compound & symmetry & case & functional & remark & substitution energy [eV] \\
\hline
strontium orthostannate (Sr$_{2}$SnO$_{4}$) & Cmce & Cd-for-Sr substitution (Cd$_{\mathrm{Sr}}$), 1/8 substitution & SevenNet-l3i5 (machine-learned potential) & - & 4.1 \\
CuGaSiSe$_{4}$ & I$\bar{4}$ & Zn-for-Ga substitution (Zn$_{\mathrm{Ga}}$), 1/5 substitution & DFT (PBEsol) & - & 0.6 \\
NiAu7 & Fm-3m & In substituting for Au (next to 10 Au and 2 Ni), 1 in 28 & r²SCAN+SOC & - & -0.6 \\
In$_{2}$GaAl$_{3}$As$_{6}$ & P1 & Si-for-Al substitution (Si$_{\mathrm{Al}}$) (site 2 of 3), 1/12 substitution & r2SCAN meta-GGA & doubtful & 2.0 \\
In$_{7}$As$_{6}$Sb & P1 & Sn-for-As substitution (Sn$_{\mathrm{As}}$) (site 5 of 6), 1/12 substitution & HSE06 hybrid DFT & - & 1.6 \\
SrNbNO$_{2}$ & P4mm & Y-for-Sr substitution (Y$_{\mathrm{Sr}}$), 1/8 substitution & optB88-vdW & doubtful: it includes the strain energy of another functional's geometry & -0.2 \\
Ti$_{2}$WMoTe$_{8}$ & Pmm2 & Cr-for-Mo substitution (Cr$_{\mathrm{Mo}}$), 1/4 substitution & r²SCAN+rVV10 & doubtful: it includes the strain energy of another functional's geometry & -0.2 \\
MgPt$_{5}$Pd$_{2}$ & C2/m & In-for-Pd substitution (In$_{\mathrm{Pd}}$), 1/8 substitution & SCAN+rVV10 & doubtful: it includes the strain energy of another functional's geometry & -1.2 \\
sphalerite-type cadmium selenide & - & Bi-for-Cd substitution (Bi$_{\mathrm{Cd}}$), 1/16 substitution & SCAN+rVV10 & doubtful: it includes the strain energy of another functional's geometry & 2.5 \\
ScGe$_{2}$TaO$_{8}$ & I$\bar{4}$m2 & N-for-O substitution (N$_{\mathrm{O}}$) (site 1 of 2), 1/32 substitution & MACE-MPA-0 (machine-learned potential) & - & 4.3 \\
Ti$_{2}$TaSb & P4$_{2}$/mmc & Hf-for-Ta substitution (Hf$_{\mathrm{Ta}}$), 1/8 substitution & SevenNet-0 (machine-learned potential) & - & -0.1 \\
NiAl$_{7}$ & Fm$\bar{3}$m & Co-for-Ni substitution (Co$_{\mathrm{Ni}}$), 1/4 substitution & rVV10 & - & 0.2 \\
SnGeSi$_{10}$ & P3m1 & Al-for-Si substitution (Al$_{\mathrm{Si}}$) (site 9 of 10), 1/40 substitution & SevenNet-l3i5 (machine-learned potential) & - & 0.1 \\
Sr$_{2}$ZrGeO$_{6}$ & Fm$\bar{3}$m & Sb-for-Ge substitution (Sb$_{\mathrm{Ge}}$), 1/4 substitution & HSE06 hybrid DFT & doubtful: it includes the strain energy of another functional's geometry & 4.0 \\
ScCuIn & P63/mmc & Nb substituting for Sc, 1 in 12 & PET-MAD-S 1.6 (machine-learned potential) & - & 1.4 \\
TiTaMoRu & F$\bar{4}$3m & Hf-for-Ta substitution (Hf$_{\mathrm{Ta}}$), 1/8 substitution & DFT (PBEsol) & - & 0.2 \\
AlN & F-43m & Zr substituting for Al, 1 in 27 & r²SCAN+rVV10 & - & 2.6 \\
Na$_{2}$H$_{4}$NiSe$_{2}$O$_{10}$ & P$\bar{1}$ & Te-for-Se substitution (Te$_{\mathrm{Se}}$), 1/4 substitution & DFT (PBEsol) & doubtful: the cell isn't fully relaxed & 0.0 \\
BaPtBi & P$\bar{6}$m2 & La-for-Ba substitution (La$_{\mathrm{Ba}}$), 1/8 substitution & HSE06 hybrid DFT & doubtful & -0.5 \\
Yb$_{3}$Pt$_{4}$ & R$\bar{3}$ & Pd-for-Pt substitution (Pd$_{\mathrm{Pt}}$) (site 1 of 3), 1/16 substitution & HSE06 hybrid DFT & doubtful: it includes the strain energy of another functional's geometry & 0.2 \\
Cs2PbCrCl6 & I4/m & Sb substituting for Pb, 1 in 4 & MS-PBEl & doubtful: it includes the strain energy of another functional's geometry & 1.8 \\
Sr2Ag3ZnAl4 & C222 & Au substituting for Ag (4-fold site), 1 in 9 & PET-OMat-S (machine-learned potential) & - & -0.9 \\
Sn$_{3}$Ge$_{8}$Si$_{3}$ & Cm & Ga-for-Ge substitution (Ga$_{\mathrm{Ge}}$) (site 5 of 8), 1/16 substitution & r2SCAN meta-GGA & - & -0.1 \\
CaBi$_{2}$SnO$_{6}$ & R3 & Ga-for-Sn substitution (Ga$_{\mathrm{Sn}}$), 1/4 substitution & HSE06 hybrid DFT & doubtful: it includes the strain energy of another functional's geometry & 1.7 \\
IrSn & P$\bar{3}$m1 & Pb-for-Ir substitution (Pb$_{\mathrm{Ir}}$), 1/18 substitution & HSE06 hybrid DFT & doubtful & 1.9 \\
Ta$_{2}$RuCo$_{5}$ & Cmmm & Pd-for-Ru substitution (Pd$_{\mathrm{Ru}}$), 1/4 substitution & HSE06 hybrid DFT & - & -0.1 \\
3R β-CuCNS & - & W-for-Cu substitution (W$_{\mathrm{Cu}}$), 1/8 substitution & AM05 & doubtful: it includes the strain energy of another functional's geometry & 4.5 \\
MgAu$_{2}$Ga & P6$_{3}$/mmc & Al-for-Ga substitution (Al$_{\mathrm{Ga}}$), 1/8 substitution & r2SCAN meta-GGA & - & -0.4 \\
L12 TaRh$_{3}$ & - & Mo-for-Ta substitution (Mo$_{\mathrm{Ta}}$), 1/8 substitution & DFT (PBEsol) & - & 1.5 \\
LiNbO3-type zinc metatitanate & R3c & Sn-for-Ti substitution (Sn$_{\mathrm{Ti}}$), 1/8 substitution & DFT-LDA & doubtful: it includes the strain energy of another functional's geometry & 4.8 \\
Pd$_{6}$Al$_{5}$ & C2/m & Cu-for-Pd substitution (Cu$_{\mathrm{Pd}}$) (13-fold site), 1/18 substitution & r2SCAN meta-GGA & - & 1.2 \\
TaWN & P31m & S-for-N substitution (S$_{\mathrm{N}}$) (site 2 of 2), 1/9 substitution & r²SCAN+SOC & - & 3.4 \\